## CH3OH(ads) on Ru(10-15) precovered with cyclopentadienyl (Cp) groups at 1.8 per nm², 1.69 nm² cell
rev-vdW-DF2 results
shortest bond from adsorbate O to surface Ru: 2.28 Å
C-H bond length within the adsorbate: 1.10 Å
C-O bond length within the adsorbate: 1.45 Å
O-H bond length within the adsorbate: 1.00 Å